Simulation summary

Cd2Hg4Zn6Te3Se9 (Fmm2) / Stillinger-Weber (force field) / bulk modulus 60 GPa